Computed values

PET-OMat-S (machine-learned potential) run on tetragonal Pt4Zn3Ga in I4/mmm (remark: without LO-TO splitting) finished: top zone-centre optical mode = 213 cm-1